Simulation summary

According to r2SCAN on HSE06 geometries, N on C's site next to S on C's site in C [Fd-3m] (charge 0, spin 1/2, about Cs symmetry, nucleus: C with 4 C at 1.51 to 1.55 Å, 3.95 Å from the atom with the most spin) (remark: this charge is never the stable one; in a test radical the isotropic part was over 25% off the all-electron value) has an isotropic ¹³C hyperfine coupling a of 36.8 MHz and an axial ¹³C hyperfine coupling b (A∥ = a + 2b) of 1.04 MHz.

At the PBEsol on HSE06 geometries level, the (N(i)–Ge(Al)) defect complex in w-aluminum nitride (charge -1, spin 1/2, about Cs symmetry, nucleus: Al with 4 N at 1.87 to 1.89 Å, 3.21 Å from the atom with the most spin, mean of 2 alike) (remark: this charge is never the stable one) shows a quadrupole coupling eQVzz/h of ²⁷Al of 1.72 MHz and a net spin on the atom (in its Voronoi cell) of 0.011 electrons.

At the r2SCAN meta-GGA level, Al3Sc (scandium trialuminide) [Pm-3m] (L1_2 structure, equibiaxial tension in the (100) plane with equal in-plane strains, free along the normal) (remark: not checked against measurements; approximate; only a few wavevectors were tested) shows a true stress at the first instability (an elastic one) of 11.8 GPa and an engineering biaxial strain at the first instability of 8.4 %.

At the r2SCAN+rVV10 level, the reaction Si-N + CH3OH → Si-OCH3 + H-N of one molecule with one Si-N bond in amorphous SiOCN with 11 at.% H (Si40O40N18C10H14 model) (at one 1.78 Å bond picked as typical, with the attacked Si bonded to 1 O, 2 N and 1 C, and the leaving N to 3 Si at angles of 109° and 126° to the bond, in the product) (remark: the glass is a bond-switching model; the attacked bond doesn't fully break) shows a distance from the attacked Si to the leaving N of 1.94 Å, a distance from the attacked Si to the molecule's O of 1.79 Å, a distance from the molecule's O to the transferred H of 3.36 Å and a distance from the leaving N to the transferred H of 1.04 Å.

At the HISS level, interstitial H near the interface of SiO2 on the polar faces of 4H-SiC (model 3) (1.4 Å into the amorphous SiO2 from interface 1, the Si face, (0001), of 4H-SiC against SiO2, bonded to 1 C at charge +1, bonded to 1 C at charge -1) (remark: one site in one model; its rebonding leaves an atom further out short of a bond; the same calculation in HSE06 missed its lab check) shows an effective correlation energy U (charge 0) of 1.20 eV.

According to rev-vdW-DF2, the band of the Al-C stretch of CH3 bonded to Al (mixed with the skeletal bend at Al bonded to C and three O; rock of CH3 bonded to Al; one mode per cell) at the reacting site before the step O-AlMe(OiPr)* + H2O → O-Al(OH)(OiPr)* + CH4 (earlier: AlMe2(OiPr) monomer binds at O-H and loses Me as CH4) on amorphous InGaZnO4 slab bearing 6.9 OH per square nanometer of surface (1.2 nm² surface cell) (remark: such values missed their lab check in r2SCAN+rVV10; one small patch, and a learned potential made the glass) has a harmonic wavenumber of 665 cm-1.

According to rev-vdW-DF2, Al(CH2CHCH2)(C2H5)(ads) on NiAl(100) with Al termination (remark: this method missed its lab check; some starts fell apart, so it may be short-lived) has a formation energy (against Al(s), CH4(g) and H2(g)) of 2.25 eV.

At the HSE06 on r2SCAN geometries level, an In atom (bonded to 5 O; to 6 O without the defect; 3.88 Å from the defect) at an O vacancy (charge +2; the missing O was bonded to 1 In, 1 Ga and 1 Zn; nearest metals Ga at 2.1 Å, Zn at 2.1 Å, In at 2.2 Å, Ga at 3.1 Å and Ga at 3.3 Å) in amorphous In-Ga-Zn oxide (In:Ga:Zn = 3:2:1) (remark: such values missed their lab check, which had only other elements; a learned potential made the glass) shows a quadrupole coupling C_Q of ¹¹⁵In of -119 MHz.

According to TASK on r2SCAN geometries, Zn2SnO4 (P4122) with Ga on 3.12% of the Zn sites (7.7×10²⁰ cm⁻³) (periodic array of neutral dopants, site beside 6 O, at the undoped r2SCAN lattice, site symmetry 2, no spin-orbit coupling) (remark: not checked against measurements; another form is close in energy, and other methods may prefer it) has a Fermi level above the conduction band edge (undoped host with as many electrons in rigid bands) of 0.888 eV and a density of states at the Fermi level (undoped host with as many electrons in rigid bands) of 1.6e+21 per eV per cm³.

According to harmonic transition-state theory on optB88-vdW//rev-vdW-DF2, breakdown of SiCl(CH3)3 already adsorbed on tungsten (110) into SiCl(CH3)2* and CH3* (remark: the same calculation in rev-vdW-DF2 missed its lab check on barriers; the path may rise further; a lower path, on which other bonds change too, may exist; only an estimate, as no saddle converged; further bonds break past the saddle) has a log10 of the forward rate constant in s⁻¹ (200 °C) of 3.5, a log10 of the forward rate constant in s⁻¹ (300 °C) of 4.9, a log10 of the forward rate constant in s⁻¹ (400 °C) of 5.9, a log10 of the backward rate constant in s⁻¹ (300 °C, per site at unit coverages) of -3.3 and a log10 of the reaction probability per collision from the gas (300 °C) of -4.8.

According to r2SCAN ΔSCF on r2SCAN+rVV10 geometries, a C atom (bonded to O and Co, and to Ru of the surface; one of 2 alike) of intact adsorbed dicobalt hexacarbonyl tert-butylacetylene on pristine RuAl(110) (adsorbed at a surface density of 1.00 × 10¹⁴ per cm²) (remark: its lab check passed, but had no case like this; partly dissociated, with a bond stretched by over 18%; at best metastable, as a reacted form is lower) has a core-level C 1s binding energy (from the Fermi level, calibrated to one measured line) of 285.22 eV.

According to RPBE//rev-vdW-DF2, the reaction Rh(hfac)(CO)2* → Rh(hfac)(CO)* + CO* on Rh(111) precovered with 11.4 Al per nm² (1.57 nm² cell, hfac: hexafluoroacetylacetonate) (remark: the layer has a lower arrangement that the search missed; the surface itself rearranges; the search may have missed a lower arrangement of the layer) has an energy of the transition state relative to the gas-phase reactant of -2.69 eV.

According to PBE0-D3(BJ)/SMD//B3LYP-D4, the aqueous cleavage of the Sc-O bond of Sc(OH)2(H2O)-OSc(OH)2(H2O) (a cluster model of Sc2O3) by acid hydrolysis with H3O⁺ (3 further explicit waters, etchant at 1 mol/L, hydrolysis) (remark: this method missed its lab check; includes the metal's uptake of water; the metal may hold too few waters; forms with a further bridge, which can be much lower, were left out) has a Gibbs energy of the reactant complex relative to the separated reactants (25 °C) of -102.2 kJ/mol, a Gibbs energy of the transition state relative to the separated reactants (Sc-O breaks, 25 °C) of -61.3 kJ/mol and a Gibbs energy of the product complex relative to the separated reactants (25 °C) of -76.1 kJ/mol.

According to r2SCAN+rVV10, the band of the symmetric C-H stretch of CH3 bonded to Si (3 modes per cell) at the reacting site after the step O-H* + SiMe3(NMe2) → O-SiMe3* + HNMe2 on Si(111)–OH at 100% coverage of the Si atop sites (1.2 nm² surface cell) (remark: an idealized termination; the product may have lower forms) has a harmonic wavenumber (intensity-weighted mean) of 3009 cm-1, an anharmonic wavenumber (Morse estimate) of 2882 cm-1 and a harmonic wavenumber with D in place of H of 2162 cm-1.

At the ωB97M-V/SMD//B3LYP-D4 level, H3O⁺-assisted Si–O bond scission by HF in the titanium silicate cluster SiF3-OTi(OH)3 in water (explicit solvation by 3 extra waters, 1 molar etchant in preassociated form, associative channel, distinct from the lowest channel identified) (remark: this method missed its lab check; the metal has fewer neighbors than in many solids, so may react far more easily than its film; the metal may hold too few waters; forms with a further bridge, which can be much lower, were left out) shows a Gibbs energy barrier at 25 °C (largest rise from the reactants or any minimum reached first) of 32.7 kJ/mol.

At the r2SCAN meta-GGA level, cleavage along the (110) plane of Pb (lead) [Fm-3m] (remark: this method missed its lab check; leaves out plastic flow and lattice trapping) shows a Griffith mode-I fracture toughness (lowest over the crack front's directions) of 0.147 MPa m^0.5 and a Griffith mode-I fracture toughness (highest over the crack front's directions) of 0.165 MPa m^0.5.